amorphous InGaZnO4, O atom (bonded to 3 In and 1 Zn; to 3 In and 1 Ga without the defect; 3.47 Å from the defect) at interstitial H (charge -1; as a hydroxyl; nearest metals Zn at 2.3 Å, Ga at 2.3 Å, In at 2.6 Å, Ga at 2.7 Å and Ga at 3.2 Å) / LAK on r²SCAN geometries (remark: such values missed their lab check; a learned potential made the glass; it may ionize in a larger cell; metals trap two of the electrons, and in HSE06 such forms are almost never as stable as charge +1; includes a lasting rearrangement of the glass; the sign means little, as η is near 1) / oxygen-17 quadrupolar coupling C_Q: -2.08 MHz
amorphous indium gallium zinc oxide with an atomic ratio of In:Ga:Zn = 2:1:1, O atom (bonded to 3 In at 2.06 to 2.20 Å), defect-free, quenched sample 5 / r²SCAN (remark: such values missed their lab check; a learned potential made the glass) / oxygen-17 quadrupolar coupling C_Q: 3.66 MHz / EFG tensor asymmetry: 0.67